Simulation summary

Calculations on polar orthorhombic (Pca21) ZrO2 with Sc on 3.12% of the cation sites and Ta on 3.12% of the cation sites (stress-free, one quasi-random Zr30ScTaO64 cell) with DFT-PBEsol (remark: not checked against measurements) yield a lattice constant a of 5.251 Å, a lattice constant b of 5.043 Å and a lattice constant c of 5.065 Å. Calculations on polar o-Hf0.5Zr0.5O2 with 3.12% of the cations replaced by Ba and 1.56% of the O sites left vacant as compensation ((111) film, +2% epitaxial strain, one Zr16Hf15BaO63 SQS supercell) with r²SCAN+rVV10 (remark: not checked against measurements) yield a lattice constant a of 5.318 Å, a lattice constant b of 5.086 Å and a lattice constant c of 5.121 Å.